Computed values

Calculations on Sc6PdAg5 (Cmmm) with r2SCAN yield a volume of 19.6 Å^3/atom.